formula & symmetry & theory & result \\
\hline
Sr₂RuGaN & P4/mmm & DFT (r2SCAN) & mean ε2 over 800–2500 nm (interband only, no Drude term) 35 \\
metanatrolite (Na₂Al₂Si₃O₁₀) & C2 & r²SCAN shifted to the HSE06 gap & long-wavelength index of refraction 1.54; clamped-ion dielectric permittivity ε(∞) 2.36; real refractive index (589 nm) 1.55; birefringence in the long-wavelength limit 0.005; birefringence Δn at 589 nm 0.005; V-number 76 \\
MgHgS₂ & R-3m & hybrid DFT (HSE06) & theoretical energy gap 2.5 eV \\
RbBaDyBr₆ & P-31c & r²SCAN+rVV10 & Bader partial charge averaged over Rb sites 0.86 e; Bader partial charge averaged over Ba sites 1.58 e; Bader partial charge averaged over Dy sites 2.04 e; Bader partial charge averaged over Br sites -0.75 e \\
NaBiCd₂O₄ & I-4m2 & r²SCAN shifted to the HSE06 gap + spin-orbit coupling & long-wavelength index of refraction 2.81; clamped-ion dielectric permittivity ε(∞) 7.89; real refractive index (589 nm) 2.67; birefringence in the long-wavelength limit 0.357; birefringence Δn at 589 nm 0.189; threshold energy for direct absorption of 1 per micrometer 0.76 eV \\
YCuHfS4 & Imma & DFT (r2SCAN) & conduction-band effective mass 0.27 m_0 \\
CsFeI₃ & C2/c & r²SCAN+U+rVV10 & bulk elastic modulus 16 GPa \\
V₃NiRh₄ & Pmma & DFT (r2SCAN) & formation energy per atom -0.4 eV atom⁻¹ \\